Calculated properties

* As3CsPrRu4Si (P4mm, No. 99): r2SCAN (remark: 4f moments left out) net spin moment 0.00 μB/atom
* MgCuGa2 (Cmcm): r2SCAN net spin moment 0.00 μB/atom
* La4Ni3Ir (P-3m1): r2SCAN net spin moment 0.01 μB/atom
* InNiTa (F-43m, No. 216): r2SCAN net spin moment 0.00 μB/atom
* Ga2GePd5 (Pbam, No. 55): r2SCAN net spin moment 0.00 μB/atom
* FeNbSn (P-62m, No. 189): r2SCAN (remark: the magnetic order is undecided) net spin moment 0.14 μB/atom
* AgCu16La15O48 (R32, No. 155): r2SCAN+U net spin moment 0.01 μB/atom
* AcC2Ni (Amm2, No. 38): PBEsol net spin moment 0.00 μB/atom
* Cr3O12Tl2 (Pbcn, No. 60): r2SCAN+U net spin moment 0.00 μB/atom
* β-AuSe: r2SCAN+rVV10 net spin moment 0.00 μB/atom
* Ga3F8 (C2/c): r2SCAN net spin moment 0.00 μB/atom
* YBi3(AsO4)4 (P-4): r2SCAN+rVV10 net spin moment 0.00 μB/atom
* AlAsGa5Sb5 (P3m1, No. 156): r2SCAN+rVV10 net spin moment 0.00 μB/atom
* Al3Fe (P4_2/mnm, No. 136): r2SCAN net spin moment 0.00 μB/atom
* F8O3Ru3 (P4/mcc, No. 124): r2SCAN net spin moment 0.00 μB/atom
* Mg7FeSi4O16 (P-1): r2SCAN+U (remark: the magnetic order is undecided) net spin moment 0.14 μB/atom
* Cu3Li5Te4 (P-43m, No. 215): r2SCAN+rVV10 net spin moment 0.00 μB/atom
* As4Fe8GaKMn2 (P4/m, No. 83): r2SCAN net spin moment 1.77 μB/atom
* C3Ca2 (C2/m, No. 12): r2SCAN+rVV10 net spin moment 0.00 μB/atom
* BaLaSbO (P4/nmm): r2SCAN+rVV10 net spin moment 0.00 μB/atom
* Ca13Ge18Li2N32 (C2, No. 5): r2SCAN net spin moment 0.00 μB/atom
* Er3Zn4Si4 (P-3m1): r2SCAN (remark: 4f moments left out) net spin moment 0.00 μB/atom
* K3GaSb2 (Ibam): r2SCAN+rVV10 net spin moment 0.00 μB/atom
* CuBe (P213): r2SCAN net spin moment 0.00 μB/atom
* C2PbTaZr2 (P6_3/mmc, No. 194): r2SCAN net spin moment 0.00 μB/atom
* Cu4PdSbZn (P4/nmm, No. 129): r2SCAN net spin moment 0.00 μB/atom
* Ag3Cs6SbTa2Te12 (Fddd, No. 70): r2SCANh net spin moment 0.00 μB/atom
* CaO10Si2Sr5 (P2_1, No. 4): HSE06 net spin moment 0.00 μB/atom
* LaN2Ti (P4/nmm, No. 129): PBEsol net spin moment 0.00 μB/atom
* patronite S4V: r2SCAN+rVV10 net spin moment 0.00 μB/atom
* Mn4AlBi4 (I4/m): r2SCAN net spin moment 1.68 μB/atom
* MnSnTe2 (R-3m, No. 166): r2SCAN+rVV10 net spin moment 0.00 μB/atom